DFT results

Compound & Symmetry & Functional & Remark & Mixing energy relative to Cd$_6$Te$_5$Se and Zn$_6$Te$_5$Se in the Cm structure [meV atom⁻¹] \\
\hline
Zn$_4$Cd$_2$Te$_5$Se & #8 & BLYP & doubtful: it includes the strain energy of another functional's geometry & 11.47 \\